Computed values

bulk crystalline NiF2 (P42/mnm), etch reaction NiF2(s) + 2 HCOOH(g) → Ni(HCOO)2(g) + 2 HF(g)
functional: HSE06-D3(BJ)//r2SCAN+rVV10
remark: only r2SCAN+rVV10 has a lab check's verdict; another spin state is close in energy
overall reaction energy per atom removed: 2.48 eV

bulk crystalline GaF3 (R-3c), etch reaction GaF3(s) + Hacnac(g) → GaF2(acnac)(g) + HF(g) (acnac = 4-iminopent-2-en-2-olate)
functional: HSE06-D3(BJ)//r2SCAN+rVV10
remark: only r2SCAN+rVV10 has a lab check's verdict
overall reaction energy per atom removed: 1.38 eV